A C atom (in C10H9Co2O4; bonded to 2 C and 2 Co) of reacted dicobalt hexacarbonyl tert-butylacetylene (split into C10H9Co2O4 (on Ir), 2 × CO (on Ir) and H (on Ir)) on bare Ir(111) surface (adsorption density 0.63 nm⁻²) was studied in RPBE ΔSCF on r2SCAN+rVV10 geometries (remark: its lab check passed, but had no case like this; other products may be lower), where its binding energy of the C 1s photoemission line (zero at the Fermi level, calibrated using one measured line) equals 283.50 eV.
Within r2SCAN ΔSCF on r2SCAN+rVV10 geometries, a C atom (in C6H18N3O3Ti; bonded to 3 H and N; one of 5 alike) of the adsorbed product of the step O-Ti(NMe2)3* + O3 → O-Ti(NMe2)2(NMeCH2-OOOH)* (earlier: Ti(NMe2)4 binds at O-H and loses NMe2 as HNMe2) on hydroxylated anatase TiO2(001), with 4.7 terminal OH per nm² (coverage 0.78 per nm²) (remark: its lab check passed, but had no case like this; the real surface's full reconstruction is left out; the product may have lower forms) is found to have a C 1s core-level binding energy (CLBE, from the surface's pre-adsorption vacuum level, aligned to one measured peak) of 290.96 eV.
A C atom (bonded to O and Ru, and to 3 W of the surface) of intact adsorbed RuCpEt(CO)2 on bare W(110) surface (adsorption density 0.88 nm⁻²) was studied in PBEsol ΔSCF on r2SCAN+rVV10 geometries (remark: its lab check passed, but had no case like this), where its binding energy of the C 1s photoemission line (zero at the Fermi level, calibrated using one measured line) equals 284.93 eV.
A C atom (in a molecule with no bond to the surface; bonded to 3 H and C) of intact adsorbed EtOH on a-Si₃N₄ surface at coverages of 4.3 nm⁻² for NH₂ and 4.3 nm⁻² for NH (adsorption density 0.86 nm⁻²) was studied in PBEsol ΔSCF on r2SCAN+rVV10 geometries (remark: its lab check passed, but had no case like this; one small patch, and a learned potential made the glass; the surface is metastable, as it has a lower form), where its C 1s core-level binding energy (CLBE, from the surface's pre-adsorption vacuum level, aligned to one measured peak) equals 289.25 eV.
Within r2SCAN ΔSCF on r2SCAN+rVV10 geometries, a C atom (bonded to 3 H and Si; C-Si 1.88 Å) of intact adsorbed SiMe2(NMe2)2 on C-type (bixbyite) In₂O₃(111) without adsorbates (adsorption density 0.56 nm⁻²) (remark: its lab check passed, but had no case like this) is found to have a C 1s core-level binding energy (CLBE, from the surface's pre-adsorption vacuum level, aligned to one measured peak) of 290.18 eV.
Within HSE06 ΔSCF on r2SCAN+rVV10 geometries, a C atom (bonded to 2 H, C and Ga; C-C 1.53 Å, C-Ga 1.99 Å; one of 2 alike) of intact adsorbed GaEt3 on bare (110) face of GaAs (adsorption density 0.74 nm⁻²) (remark: its lab check passed, but had no case like this; at best metastable, as a reacted form is lower) is found to have a C 1s core-level binding energy (CLBE, from the surface's pre-adsorption vacuum level, aligned to one measured peak) of 288.23 eV.
Within HSE06 ΔSCF on r2SCAN+rVV10 geometries, a C atom (in CH3In; bonded to 3 H and In) of the adsorbed product of the step O-H* + O-InMe2* → (O)2InMe* + CH4 (earlier: InMe3 binds at O-H and loses Me as CH4) on hydroxylated wz-ZnO(0001) (5.6 μ-OH nm⁻²) (adsorption density 0.92 nm⁻²) (remark: its lab check passed, but had no case like this; the slab has an unscreened polarization field; the slab's own field lowers the top's lines by roughly 0.2 eV against the substrate's; the product may have lower forms) is found to have a C 1s core-level binding energy (CLBE, from the surface's pre-adsorption vacuum level, aligned to one measured peak) of 287.78 eV.
Within r2SCAN ΔSCF on r2SCAN+rVV10 geometries, a C atom (in C7H14HfN3; bonded to 3 H and N; one of 2 alike) of the adsorbed product of the step O-Hf(C5H5)(NMe2)2* + N2H4 → O-Hf(C5H5)(NMe2)(NHNH2)* + HNMe2 (earlier: HfCp(NMe2)3 binds at O-H and loses NMe2 as HNMe2) on α-cristobalite SiO₂(101) slab with single (Q3) silanols at a coverage of 4.9 nm⁻² (adsorption density 0.61 nm⁻²) (remark: its lab check passed, but had no case like this; the product may have lower forms) is found to have a C 1s core-level binding energy (CLBE, from the surface's pre-adsorption vacuum level, aligned to one measured peak) of 291.14 eV.